- monoclinic Pb₂Th₅O₁₂ (space group No. 12): r2SCAN magnetization M 0.00 μB/atom
- rhombohedral AgI₂ (space group No. 166): r2SCAN+rVV10 volume 34.5 Å³/atom
- monoclinic Ba₂Pt₂In (space group No. 15): r2SCAN ΔH_f -0.85 eV per atom
- K4PbMnTe4 (space group I-4): PBE ρ 3.45 g cm⁻³, formation energy ΔE_cp relative to the most competing phases 72 meV/atom, crystal binding energy relative to isolated atoms 2.71 eV per atom